{"compound": "Mg6Pt5Rh", "space_group": "#65", "system": "-1.5% uniaxial strain along [010]", "method": "LDA (VWN)", "density of states N(E) averaged over approximately EF ± 0.4 eV [states/eV per atom]": 0.258}
{"compound": "ZnAs2F12", "space_group": "P-1", "system": "at 1.5 GPa", "method": "rev-vdW-DF2", "effective mass of electrons [m_e]": 0.75}
{"compound": "AuK2Rb3Sb2", "space_group": "#166", "method": "DFT-PBEsol", "volume per atom [Å³/atom]": 38}
{"compound": "SiH2ClI", "space_group": "Pna21", "method": "DD-RSH-CAM", "calculated band gap Eg [eV]": 7.1}
{"compound": "BMg2N3Zn", "space_group": "#194", "system": "-1.5% biaxial strain in the (0001) plane", "method": "DFT-HSE06", "effective mass of electrons [m_e]": 0.29}
{"compound": "ZrTiPt10P2", "space_group": "I4/mmm", "method": "DFT-r2SCAN", "ρ_calc [g/cm³]": 16.38, "average nearest-neighbor distance [angstrom]": 2.558, "a-axis length [angstrom]": 5.617, "lattice parameter c [angstrom]": 13.83, "⟨d⟩ from the Zr site to its 12 NNs [angstrom]": 2.829}
{"compound": "BrClPb", "space_group": "#65", "method": "rev-vdW-DF2", "calculated band gap Eg [eV]": 2.7}
{"compound": "Co5Zr", "space_group": "#216", "system": "-3.6% uniaxial strain along [111], other dimensions held", "method": "DFT-PBEsol", "total magnetic moment per atom [Bohr magnetons per atom]": 1.0}
{"compound": "Au2SnTe3", "space_group": "#36", "method": "DFT-PBEsol", "formation energy [eV/atom]": 0.0}
{"compound": "C2SSbZr4", "space_group": "#187", "method": "SevenNet-l3i5 (machine-learned potential)", "volume per atom [Å³/atom]": 17}
{"compound": "Mg4ZnS5", "space_group": "R3m", "system": "-0.75% uniaxial strain along [11-20]", "method": "SevenNet-l3i5 (machine-learned potential)", "volume per atom [Å³/atom]": 22}
{"compound": "Nb5Ta4", "space_group": "#164", "method": "DFT-r2SCAN", "formation energy [eV/atom]": 0.0}
{"compound": "IrLiO6Si2", "space_group": "#146", "method": "AM05", "remark": "doubtful", "effective mass of electrons [m_e]": 0.78}
{"compound": "GeNi9Sb2", "space_group": "#123", "method": "DFT-r2SCAN", "calculated band gap Eg [eV]": 0.0}
{"compound": "CuMnNaSe2", "space_group": "#8", "system": "+1.6% biaxial strain in the (001) plane", "method": "vdW-DF-C09", "total magnetic moment per atom [Bohr magnetons per atom]": 0.0}
{"compound": "MgSe2Zr", "space_group": "#194", "method": "r2SCANh", "calculated band gap Eg [eV]": 0.9}